First-principles data

SiO2 on Si0.75Ge0.25(110) strained to Si, Si dangling bond (backed by three Si, a centre of the Pb family) near the interface, 0.9 Å into the Si0.75Ge0.25 from interface 1, total charge 0, reaction: Si-H → bare Si + H on a nearby anion by RPBE (remark: one path at one site in one model; the same calculation in HSE06 missed its lab check) => forward reaction barrier 1.86 eV
V_O close to an interface of Si(001)/SiO₂/La-doped HfO₂, 4.8 Å into the amorphous HfO2 from interface 2, the first interface of SiO2 with HfO2, total charge 0, reaction: the O vacancy + H2 → 2 H on its cations by HSE06 hybrid DFT (remark: one path at one site in one model; the reactants have a lower arrangement; not checked against measurements) => forward reaction barrier 0.27 eV, energy of the final state relative to the initial state -2.09 eV
V_O near the interfaces of SiO₂ on the two polar faces of 4H-SiC, 5.2 Å into the amorphous SiO2 from interface 1, the Si face, (0001), of 4H-SiC against SiO2, total charge 0, reaction: Si-Si + NH3 → Si-NH2 + H-Si by r2SCAN meta-GGA (remark: one path at one site in one model; an end point may not be fully relaxed; more than one step, with one saddle converged; the path dips below its start; the reactants have a lower arrangement; not checked against measurements) => forward reaction barrier 0.76 eV
threefold-coordinated Ga atom with one dangling bond and three N neighbours, near the interface between SiO₂ and the polar faces of Al₀.₂₅Ga₀.₇₅N, 0.6 Å into the Al0.25Ga0.75N from interface 1, the metal face, (0001), of Al0.25Ga0.75N against SiO2, total charge 0, reaction: among the atoms of Ga• + HF, a step that breaks F-H and forms Al-F and O-H by LC-ωPBE (remark: one path at one site in one model; a more direct path may be much lower; an end point may not be fully relaxed; the start is hardly a minimum; the climb out of an intermediate well exceeds this barrier; more than one step, with one saddle converged; no saddle lies above both ends; not checked against measurements) => forward reaction barrier 0.00 eV
O vacancy close to the SiO₂/GaN interface for the two polar orientations of GaN, 1.1 Å into the amorphous SiO2 from interface 2, the N face, (000-1), of GaN against SiO2, total charge +1, reaction: Si-H-Si → Si-Si + H on a nearby anion by r2SCAN meta-GGA (remark: one path at one site in one model; not checked against measurements) => forward reaction barrier 1.92 eV, backward barrier 2.06 eV, energy of the final state relative to the initial state -0.14 eV
a Ge dangling bond (backed by two Ge and one O) near the interface of HfO2 on Ge(001), 0.4 Å into the Ge from interface 2, the lower (001) face of Ge against HfO2, total charge 0, reaction: Ge-H → H in one of that atom's back bonds by HISS (remark: one path at one site in one model; not checked against measurements) => forward reaction barrier 1.72 eV, backward barrier 0.66 eV, energy of the final state relative to the initial state 1.06 eV
Ge dangling bond backed by two Si and one Ge near the interface of SiO₂ on relaxed Si₀.₅Ge₀.₅(001), 1.4 Å into the Si0.5Ge0.5 from interface 1, total charge 0, reaction: Ge-Cl + H2O → Ge-OH + HCl by HSE06 hybrid DFT (remark: one path at one site in one model; more than one step, with one saddle converged; not checked against measurements) => forward reaction barrier 0.85 eV
an O vacancy near the interface of SiO2 on Si(001), 5.9 Å into the amorphous SiO2 from interface 1, total charge 0, reaction: Si-Si + HCl → Si-Cl + H-Si by HSE06 hybrid DFT (remark: one path at one site in one model; an end point may not be fully relaxed; may include a change elsewhere in the stack; not checked against measurements) => forward reaction barrier 2.04 eV, backward barrier 1.56 eV, energy of the final state relative to the initial state 0.47 eV
single O vacancy near where noncrystalline Al₂O₃ meets the (11-20) face of ZnO, 2.1 Å into the amorphous Al2O3 from interface 1, total charge +2, reaction: H in the O vacancy + H on a nearby anion → the vacancy + H2 by r2SCAN meta-GGA (remark: one path at one site in one model; only one step of a longer route, starting from an intermediate; the reactants have a lower arrangement; not checked against measurements) => forward reaction barrier 0.10 eV, energy of the final state relative to the initial state -0.30 eV
a-Al₂O₃/a-InGa₃Zn₂O₈ interface with a nearby oxygen vacancy, 1.7 Å into the amorphous InGa3Zn2O8 from interface 2, total charge +2, reaction: H in the O vacancy + H on a nearby anion → the vacancy + H2 by r2SCAN meta-GGA (remark: one path at one site in one model; may include a change elsewhere in the stack; the top is that of the reactants' approach, before the bond breaks; the reactants have a lower arrangement; not checked against measurements) => forward reaction barrier 0.19 eV
As dangling bond with mixed Al/Ga/In back bonds (one of each) near the As-terminated In₀.₅Ga₀.₅As(001)/Al₂O₃ interface, 1.0 Å into the In0.5Ga0.5As from interface 2, the lower As-terminated (001) face of In0.5Ga0.5As against Al2O3, total charge 0, reaction: As-H + HCl → As-Cl + H2 by HISS (remark: one path at one site in one model; an end point may not be fully relaxed; the climb out of an intermediate well exceeds this barrier; more than one step, with one saddle converged; not checked against measurements) => forward reaction barrier 0.11 eV
O vacancy near where Al₂O₃ meets the (0001) face of 4H-SiC, 3.4 Å into the amorphous Al2O3 from interface 1, the Si face, (0001), of 4H-SiC against Al2O3, total charge +1, reaction: H in the O vacancy → the vacancy + H on a nearby anion by HISS (remark: one path at one site in one model; may include a change elsewhere in the stack; more than one step, with one saddle converged; not checked against measurements) => forward reaction barrier 3.05 eV